When a Cl atom (bonded to Ta, and to 2 Hf of the surface) of intact adsorbed TaCl5 on bare (001) surface of monoclinic HfO₂ (surface concentration Γ = 0.95 nm⁻²) is calculated with r²SCAN+rVV10 (remark: the surface is metastable, as it has a lower form; at best metastable, as a reacted form is lower), the d_Cl-Ta is 2.49 Å, the shortest adsorbate–surface Cl–Hf distance is 2.80 Å, the longest Cl–Hf bond length to the surface is 2.98 Å and the perpendicular height above the outermost heavy atom of the adsorbate-free substrate is 1.3 Å.